First-principles data

When TaNbP2 [Cm] (under 3 GPa pressure) is calculated with DFT (PBE), the volume is 15.7 Å³/atom.